Computed values

Q: What does PBEsol on r²SCAN geometries give for the recoil ejection of Cl from the surface of initially bare Si(100), with buckled dimers (p(2×2)), then modified (added HCl: 5.1 per nm²) (kick along the outward normal to the Cl atom, which has 1 Cl-Si bond to the surface and is outermost, 1.18 nm² cell at 0 K) (remark: the same calculation in r2SCAN missed its lab check on differences between elements' cohesive energies)?
A: The frozen-atom removal energy (to take neutral Cl far away with every atom frozen) is 4.47 eV.